DFT results

Hf2TiSe3Te3 (space group P3m1) by DFT-LDA (remark: doubtful: it includes the strain energy of another functional's geometry) -> E_f -1.0 eV per atom
Nb2PtAu (space group P4/mmm), on the lattice of Nb2PtNi by GGA-PBEsol -> resistivity ρ at 300 K 9 uOhm cm
ScIn2Al (space group P4/mmm) by HSE06 hybrid DFT -> elastic tensor component C33 121.3 GPa, elastic tensor component C44 32.08 GPa, Hill-averaged Poisson ratio 0.283, longitudinal wave speed cL in a polycrystal 4.459 km/s, S-wave velocity of the polycrystalline material 2.453 km/s, Debye temperature ΘD from the average sound velocity 296.2 K
CdAlSbSe (space group R3m), biaxial ε∥ = -3%, (0001) plane by r2SCAN meta-GGA (remark: without LO-TO splitting) -> highest Γ-point phonon frequency 352 cm⁻¹
ordered Sn0.5Ge0.5S2 (space group Cmmm) by HSE06 hybrid DFT -> E_f -0.1 eV per atom
ordered Ta0.5Nb0.5Ru2Ir (space group I4/mmm) by SevenNet-0 (machine-learned potential) -> lowest zone-centre optic mode frequency (negative when imaginary) 59.10 cm⁻¹
Nb3Zn2In (space group P4/mmm) by HSE06 hybrid DFT -> theoretical bandgap energy 0.0 eV
MnGa (space group Pm-3m) by PET-OMat-S (machine-learned potential) -> atomic volume 13 Å³/atom